Compound, Space group, Method, Remark, net magnetization [Bohr magnetons per atom]
CuZn₂₃O₂₄, "C2/m, no. 12", r2SCANh, the magnetic order is undecided, 0.02
KNbO3, P21/c, DFT (PBEsol), -, 0.00
CsLa₈Au₂Sn₂As₅Te₂, "R3̄m, no. 166", r2SCAN+rVV10, -, 0.00
CuTe, "P3̄m1, no. 164", r2SCAN+D4, -, 0.00
In4SbAs3, P-43m, r2SCAN+rVV10, -, 0.00
KLiGe₂O₅, "P2₁/c, no. 14", HSE06 hybrid DFT, -, 0.00
Rb₂InAsTe, "Pbcm, no. 57", r2SCAN+rVV10, -, 0.00
ZnP₂, "I4₁/amd, no. 141", HSE06 hybrid DFT, -, 0.00